| Compound | Space group | Theory | Nearest neighbours (Ga–O) [Å] | Nearest neighbours (As–O) [Å] | Nearest neighbours (Eu–O) [Å] |
|---|---|---|---|---|---|
| rhombohedral EuGa$_{2}$As$_{2}$O$_{7}$ | R32, #155 | r2SCAN | 1.77 | 1.79 | 2.57 |